{"compound": "GdTbO2S", "space_group": "P3m1", "method": "r2SCAN meta-GGA", "formation enthalpy [eV atom⁻¹]": -3.48}
{"compound": "NaGeTeO5", "space_group": "C2/c", "method": "r2SCAN meta-GGA", "formation enthalpy [eV atom⁻¹]": -1.49}
{"compound": "Sc5Pd2Au", "space_group": "I4/mcm, tetragonal", "method": "r2SCAN meta-GGA", "formation enthalpy [eV atom⁻¹]": -0.69}
{"compound": "SrAg4Al6", "space_group": "P-6m2", "method": "r2SCAN meta-GGA", "formation enthalpy [eV atom⁻¹]": -0.16}
{"compound": "Ba4CeS6", "space_group": "R-3c, rhombohedral", "method": "r²SCAN+rVV10", "formation enthalpy [eV atom⁻¹]": -2.37}
{"compound": "YPd2Al", "space_group": "P63/mmc", "method": "r2SCAN meta-GGA", "formation enthalpy [eV atom⁻¹]": -0.96}
{"compound": "Cs2RuCl4F2", "space_group": "I4/mmm", "method": "r²SCAN+rVV10", "formation enthalpy [eV atom⁻¹]": -1.95}
{"compound": "Hf2AuC", "space_group": "Cmcm, orthorhombic", "method": "r2SCAN meta-GGA", "formation enthalpy [eV atom⁻¹]": -0.84}
{"compound": "Pt8In", "space_group": "I4/mmm, tetragonal", "method": "r2SCAN meta-GGA", "formation enthalpy [eV atom⁻¹]": -0.19}
{"compound": "MnTa2Se6", "space_group": "C2/m", "method": "r²SCAN+rVV10", "formation enthalpy [eV atom⁻¹]": -0.83}
{"compound": "RbKAuAs", "space_group": "Ama2, orthorhombic", "method": "r²SCAN+rVV10", "formation enthalpy [eV atom⁻¹]": -0.59}
{"compound": "Ta2MoCo", "space_group": "Fm-3m", "method": "r2SCAN meta-GGA", "formation enthalpy [eV atom⁻¹]": -0.15}
{"compound": "Ba2Ir3Al9", "space_group": "Cmcm, orthorhombic", "method": "r2SCAN meta-GGA", "formation enthalpy [eV atom⁻¹]": -0.64}
{"compound": "MnSbO4", "space_group": "Pnc2, orthorhombic", "method": "r²SCAN+U", "formation enthalpy [eV atom⁻¹]": -1.78}
{"compound": "CsTlGa2Cl8", "space_group": "R-3, rhombohedral", "method": "r²SCAN+rVV10", "formation enthalpy [eV atom⁻¹]": -1.62}
{"compound": "Rb3CmAt6", "space_group": "C2", "method": "r²SCAN+rVV10", "formation enthalpy [eV atom⁻¹]": -1.37}
{"compound": "Ta5Ga4", "space_group": "P63/mcm, hexagonal", "method": "r2SCAN meta-GGA", "formation enthalpy [eV atom⁻¹]": -0.31}
{"compound": "KGdMnTe3", "space_group": "Cmcm", "method": "r²SCAN+rVV10", "formation enthalpy [eV atom⁻¹]": -1.28}
{"compound": "Pd7CuAu4", "space_group": "P-1, triclinic", "method": "r2SCAN meta-GGA", "formation enthalpy [eV atom⁻¹]": -0.08}
{"compound": "NaCeCdCl6", "space_group": "P-31c, trigonal", "method": "r²SCAN+U", "formation enthalpy [eV atom⁻¹]": -2.09}
{"compound": "NbMoPt6", "space_group": "Pmm2, orthorhombic", "method": "r2SCAN meta-GGA", "formation enthalpy [eV atom⁻¹]": -0.52}
{"compound": "ScB3O6", "space_group": "C2, monoclinic", "method": "r2SCAN meta-GGA", "formation enthalpy [eV atom⁻¹]": -2.88}
{"compound": "EuZn2Sb2", "space_group": "P-3m1", "method": "r²SCAN+rVV10", "formation enthalpy [eV atom⁻¹]": -0.59}
{"compound": "CuCrSbO6", "space_group": "P42nm, tetragonal", "method": "r²SCAN+U", "formation enthalpy [eV atom⁻¹]": -1.44}
{"compound": "Pt6GaSn", "space_group": "I-42m, tetragonal", "method": "r2SCAN meta-GGA", "formation enthalpy [eV atom⁻¹]": -0.42}
{"compound": "Zn4Ga3Al", "space_group": "C2/m, monoclinic", "method": "r2SCAN meta-GGA", "formation enthalpy [eV atom⁻¹]": 0.09}
{"compound": "Mg4HfPd15", "space_group": "P4/mmm, tetragonal", "method": "r2SCAN meta-GGA", "formation enthalpy [eV atom⁻¹]": -0.55}
{"compound": "BaAg2MnBr8", "space_group": "P-1", "method": "r²SCAN+U+rVV10", "formation enthalpy [eV atom⁻¹]": -1.05}
{"compound": "HfCuZn4", "space_group": "P4/mmm", "method": "r2SCAN meta-GGA", "formation enthalpy [eV atom⁻¹]": -0.13}
{"compound": "HfTiSi", "space_group": "P4/nmm, tetragonal", "method": "r2SCAN meta-GGA", "formation enthalpy [eV atom⁻¹]": -0.78}
{"compound": "Zr4GeC3", "space_group": "P63/mmc, hexagonal", "method": "r2SCAN meta-GGA", "formation enthalpy [eV atom⁻¹]": -0.98}
{"compound": "ZrNi6Al6", "space_group": "Immm", "method": "r2SCAN meta-GGA", "formation enthalpy [eV atom⁻¹]": -0.61}